Computed values

solid-state Hf(NO3)4 (molecular solid in P21/c, primitive cell of 4 formula units, assumed to pack like the corresponding titanium compound) was studied in r2SCAN-D4//rev-vdW-DF2 (remark: the same calculation in rev-vdW-DF2 missed its lab check on differences between like compounds; melting and decomposition are ignored), where its log10 VP (Pa, -25 °C) equals 0.0, its log10 VP (Pa, 25 °C) equals 2.7, its log10 VP (Pa, 75 °C) equals 4.6 and its temperature giving 1 Torr saturation vapor pressure over the solid equals 286 K.